DFT results

According to PBEsol on HSE06 geometries, Zr on Al's site next to interstitial N in wurtzite AlN [P63mc] (charge -1, spin 1/2, about C1 symmetry, nucleus: Al with 5 N at 1.89 to 1.97 Å, 1.89 Å from the atom with the most spin) (remark: this charge is never the stable one) has a ²⁷Al nuclear quadrupole coupling constant (NQCC) of 4.33 MHz and a Voronoi atomic spin population ρ of 0.003 electrons.

According to DD-PBE0 on HSE06 geometries, interstitial Rh in α-Al2O3 [R-3c] (charge 0, spin 1/2, about C1 symmetry, nucleus: Al with 5 O at 1.80 to 1.98 Å, 2.42 Å from the atom with the most spin) has a ²⁷Al nuclear quadrupole coupling constant (NQCC) of 5.30 MHz and a Voronoi atomic spin population ρ of -0.010 electrons.